Computed values

- spinel ZnCr2S4 (space group Fd-3m): r2SCAN theoretical minimum vertical gap between the valence and conduction bands 1.07 eV
- HfNi9Ti2 (space group No. 194): PBEsol density 9.52 g cm⁻³, density of states at the Fermi energy 0.29 per eV per atom